Simulation summary

According to r²SCAN, the (211) surface of pyrochlore La2Hf2O7 (Fd-3m) has a surface energy of 1.85 J/m2.
According to r²SCAN, the (110) surface of Zr<sub>5</sub>Te<sub>4</sub> (I4/m) has a surface energy of 0.49 J/m2.
At the r²SCAN level, the (010) surface of HgTa3O7F3 (Amm2) shows a surface energy of 1.14 J/m2.
At the r²SCAN level, the (201) surface of IrHo<sub>2</sub> (Pnma) shows a surface energy of 1.18 J/m2.